Computed values

compound; system; theory; remark; E_detach (one atom to an isolated adatom) [eV]
Sb_5 cluster on α-cristobalite SiO₂(101) (2.4 OSiMe3/nm², 2.4 OH/nm²); most stable structure located, not reacted with the substrate; r2SCAN+rVV10; "this method missed its lab check; an atom lies within the surface; may include a change of the surface itself; includes the cost of raising sunken adatoms to the surface"; 1.50